Computed values

| Crystal | Space group | System | Theory | Density of states within about 0.4 eV of the Fermi energy [states/eV per atom] |
|---|---|---|---|---|
| Sr2Ag3GaAl4 | P-4m2 | neutral Ar interstitial, 30-atom cell | vdW-DF2 | 0.426 |
| Ca2Al3Si4 | P2_1, monoclinic | - | DFT-PBEsol | 0.373 |